First-principles data

Compound & Space group & System & Method & Remark & Result \\
\hline
vacancy-compensated Nd-doped Pca2₁ HfO$_{2}$, Nd on 6.25% of cation sites and vacancies on 1.56% of O sites & - & (111) epitaxial film, 0% biaxial strain, alloy modeled by one Hf$_{30}$Nd$_{2}$O$_{63}$ SQS & r²SCAN+rVV10 & - & volume/cation 33.70 Å3; average polar anion displacement relative to the fluorite structure 0.275 Å; average biaxial film stress σ$_{f}$ (compressive negative) 0.2 GPa \\
β-phase Si$_{3}$N$_{4}$(0001) with surface group densities of 6.0 nm⁻² (NH$_{2}$) and 6.0 nm⁻² (NH) & - & reaction N-SiH2Cl* + H → N-SiHCl* + H2 (hydrogen abstraction by a radical; following N-H* + SiH2Cl2 → N-SiH2Cl* + HCl; the grafted Si is bonded to one NH of the surface), 1.50 nm² surface cell & r²SCAN+rVV10 & - & TS distance between the two H atoms that become bonded 1.41 Å; TS bond length of the Si–H bond that is cleaved 1.53 Å; lower-bound estimate of the transition structure's imaginary frequency 279 cm^-1 \\
Al3 Ni2 & P$\bar{3}$m1 & Ni$_{Al}$, Al 2d site & PBEsol + dilute-defect thermodynamics & not checked against measurements & effective E$_{f}$ of the defect in stoichiometric material at low T 2.46 eV \\
aqueous-phase Si–N bond scission by F⁻/NH$_{4}$⁺ in the SiN_x model cluster Si(NH$_{2}$)$_{2}$F-NHSiH$_{3}$ & - & 3 more waters included explicitly, 1 mol dm⁻³ etchant with its components already associated, proceeds associatively & ωB97M-V/SMD//B3LYP-D4 & this method missed its lab check; probably overstates the barrier, as another protonated group would leave first; ωB97M-V's Si-N barriers are far below those from measured etch rates & gas-phase ΔE$_{el}$ part of the activation Gibbs energy at 25 °C 59.6 kJ mol⁻¹; implicit solvation contribution to the free energy barrier at 25 °C -11.2 kJ mol⁻¹; ZPE part of the Gibbs barrier (25 °C) -11.0 kJ mol⁻¹; thermal enthalpy correction to ΔG‡ (excluding ZPE) at 25 °C -1.8 kJ mol⁻¹; entropic component of the activation free energy (−TΔS, 25 °C) 5.3 kJ mol⁻¹ \\
O-site N dopant in amorphous InGaZnO (In/Ga/Zn = 3/1/2) & - & In–O bond distances of 2.08, 2.09 and 2.12 Å at this oxygen site before the defect is introduced & DD-PBE0 & a learned potential made the glass; not checked against measurements, and a related check on crystals missed; a single hole may be bound too weakly; one site in one model & effective correlation energy U_eff 0.77 eV \\
gaseous OSiMe3 & - & name: trimethylsiloxyl radical & ωB97M-V//ωB97X-D3(BJ) & - & O 2p character of the vertically ionized orbital 76 %; C 2p character of the vertically ionized orbital 18 %; root-mean-square (RMS) radius of the orbital from which the electron is removed in vertical ionization 1.5 Å \\
alpha-Ge & - & interstitial Pd diffusion, path: the lowest for long-range travel, charge 0 & DFT-PBEsol & the same calculation in r2SCAN missed its lab check & migration volume (positive if pressure raises the barrier) -2.2 Å3; strain derivative of the migration barrier for biaxial strain in the (001) plane (tensile positive), minimum over orientations 10 meV/%; strain derivative of the migration barrier for biaxial strain in the (001) plane (tensile positive), maximum over orientations 13 meV/%; lowest (signed) strain coefficient of the migration energy among orientations, under uniaxial tension along [110] -3 meV/%; maximum strain derivative of the migration barrier over orientations, uniaxial stress along [110] (tensile strain positive) 15 meV/% \\
bare non-crystalline InGaZnO$_{4}$ & - & intact adsorbed SiF4, coverage 0.86 × 10¹⁴ cm⁻² & r²SCAN on r²SCAN+rVV10 geometries & one small patch, and a learned potential made the glass & vacuum level with the adsorbate relative to that of the adsorbate-free surface 0.55 eV \\